[r2SCAN+U] LaCrTeO6 (P-31c), at 600 K: lattice thermal conductivity along the a axis = 4.4 W/m·K, κL along b = 4.4 W/m·K, phonon thermal conductivity parallel to c = 3.1 W/m·K
[r2SCAN] hexagonal VB2, at 600 K (remark: metallic, and in good metals electrons carry most of the heat; by r2SCAN, their part is 91 W/(m K) at 300 K; the lattice part leaves out scattering by electrons, so may be too high): lattice thermal conductivity along the a axis = 44 W/m·K, κL along b = 44 W/m·K, phonon thermal conductivity parallel to c = 33 W/m·K
[r2SCAN] fergusonite LaNbO4 (C2/c), at 600 K: κL = 1.7 W/m·K, κL (isotopically pure) = 1.7 W/m·K, polycrystalline lattice thermal conductivity (100 nm grain size) = 1.6 W/m·K, phonon thermal diffusivity = 0.63 mm²/s, ρc_v = 2.75 MJ/(m³ K), heat-capacity-weighted relative anharmonic linewidth (% of phonon frequency) = 7.5
[r2SCAN+U] FeInF6 (P-31c), at 600 K: κL = 2.4 W/m·K, κL (isotopically pure) = 2.4 W/m·K, polycrystalline lattice thermal conductivity (100 nm grain size) = 2.1 W/m·K, phonon thermal diffusivity = 0.79 mm²/s, ρc_v = 3.01 MJ/(m³ K), heat-capacity-weighted relative anharmonic linewidth (% of phonon frequency) = 7.4
[r2SCAN] Sr4ZrN4 (P-1), at 300 K: κL = 3.0 W/m·K, κL (isotopically pure) = 3.0 W/m·K, polycrystalline lattice thermal conductivity (100 nm grain size) = 2.1 W/m·K, phonon thermal diffusivity = 1.7 mm²/s, ρc_v = 1.81 MJ/(m³ K), heat-capacity-weighted relative anharmonic linewidth (% of phonon frequency) = 3.0
[r2SCAN+rVV10] Cs2La2CeS6 (C2/m), at 300 K: lattice thermal conductivity along the a axis = 2.7 W/m·K, κL along b = 2.4 W/m·K, phonon thermal conductivity parallel to c = 1.4 W/m·K
[r2SCAN+rVV10] Sr3Ca3TiS8 (R-3m), at 600 K: lattice thermal conductivity along the a axis = 1.9 W/m·K, κL along b = 1.9 W/m·K, phonon thermal conductivity parallel to c = 2.3 W/m·K
[r2SCAN+U] Al2V2O7 (C2/c), at 300 K: κL = 4.7 W/m·K, κL (isotopically pure) = 4.7 W/m·K, polycrystalline lattice thermal conductivity (100 nm grain size) = 3.8 W/m·K, phonon thermal diffusivity = 1.9 mm²/s, ρc_v = 2.52 MJ/(m³ K), heat-capacity-weighted relative anharmonic linewidth (% of phonon frequency) = 2.7